Simulation summary

## gaseous SbMe2(NiPr2), name: (diisopropylamido)dimethylantimony
r2SCAN-D4//ωB97X-D3(BJ) results
remark: not checked against measurements; the ion is at best metastable
adiabatic IE: 6.73 eV
adiabatic electron affinity: -0.39 eV
VDE of the anion: 0.93 eV

## gaseous Ti(CH2tBu)Cl3, name: trichloro(neopentyl)titanium
ωB97M-V//ωB97X-D3(BJ) results
remark: not checked against measurements; the ion is at best metastable
adiabatic IE: 9.10 eV